First-principles data

When the (010) surface of Ti3CN2 in Immm (6.3 Å film) is calculated with DFT (LDA), the calculated band-gap energy is 0.0 eV. When tetragonal PbZrS2F2 in P4mm, no. 99 is calculated with HSE06@PBE, the calculated minimum vertical band gap is 2.833 eV. We ran PET-OMat-S (machine-learned potential) on cubic ordered Cr6Cd0.5Hg0.5Ge in Fm-3, no. 202 and found that its volume is 13 Å^3/atom. We ran PBE+D3(BJ) on a sheet of TiSnSe4 in P2/m (1 layer) and found that its heat of formation is -0.6 eV per atom. When a neutral S vacancy (site 3 of 4) in 8H-ZnS in P63mc (48-atom cell, Zn-rich) is calculated with DFT-PBEsol, the formation energy E_f is 2.0 eV. We ran DFT (r2SCAN) on the neutral Li interstitial (Li_{i}) in tetragonal ZnCr2O4 in I41/amd, no. 141 (28-atom cell) (remark: doubtful) and found that its total spin magnetic moment of the cell is 0.150 μB and its max. atomic spin moment ms is 2.570 μB. When a N substitutional on P (NP) (next to 4 Ga) in orthorhombic ordered Ga0.75Al0.25P in Amm2, no. 38 (1 in 16) is calculated with HSE06@PBE, the calculated widest DOS gap near the Fermi level EF is 1.680 eV and the calculated energy gap between occupied and unoccupied states is 1.680 eV. We ran DFT-PBEsol on the neutral Cu interstitial (Cu_{i}) in rhombohedral NaInO2 in R-3m, no. 166 (28-atom cell) and found that its calculated widest DOS gap near the Fermi level EF is 1.191 eV and its calculated energy gap between occupied and unoccupied states is 0.000 eV. As measured, undoped NaInO2 (R-3m) has a band gap of 3.9 eV (powder).